Computed values

We ran r²SCAN shifted to the HSE06 gap on Na2PtH2F8 (C2/m) and found that its n(0) is 1.52, its high-frequency relative permittivity is 2.31, its real part of the complex refractive index at 589 nm is 1.53, its static electronic birefringence is 0.019, its birefringence Δn at 589 nm is 0.019 and its Abbe's number is 51.

When LaBO3 (#63) is calculated with DFT-r2SCAN, the bulk modulus K is 148 GPa.

When Zn2Ag5Y (#71) is calculated with DFT-r2SCAN, the principal component of the electric field gradient at the yttrium site is -7.55 ×10²¹ V/m², the asymmetry parameter of the electric field gradient at Y is 0.20, the principal component of the electric field gradient at the zinc site is 3.44 ×10²¹ V/m², the asymmetry parameter of the electric field gradient at Zn is 0.10, the absolute value of eQV_zz/h at the zinc nucleus is 10.1 MHz and the highest pure quadrupole resonance frequency of zinc is 3.04 MHz.

We ran r²SCAN+U shifted to the HSE06 gap on Sr2MnSbO6 (I4/m) and found that its n(0) is 2.06, its high-frequency relative permittivity is 4.25, its real part of the complex refractive index at 589 nm is 2.17, its static electronic birefringence is 0.039, its birefringence Δn at 589 nm is 0.004 and its energy at which direct absorption first reaches 1 per micrometre is 2.82 eV.